Calculated properties

formula & system & functional & remark & isotropic ¹⁷O hyperfine coupling [MHz] & principal ¹⁷O hyperfine value (smallest in size) [MHz] & principal ¹⁷O hyperfine value (middle in size) [MHz] & principal ¹⁷O hyperfine value (largest in size) [MHz] \\
\hline
low-density non-crystalline InGaZnO$_4$ (mass density 4.75 g/cm³) & O atom (neighbours In at 2.04 Å (which has 4 O), In at 2.13 Å (5 O), In at 2.18 Å (6 O); 3.41 Å from the defect) at an O vacancy (charge +1; the missing O was bonded to 3 In; nearest metals In at 2.1 Å, In at 2.3 Å, In at 2.5 Å, Ga at 3.2 Å and Zn at 3.6 Å) & r²SCAN & not checked against measurements; a learned potential made the glass; it may ionize in a larger cell; this form is never the stable one in HSE06 & -53.7 & -49.5 & -49.8 & -61.8 \\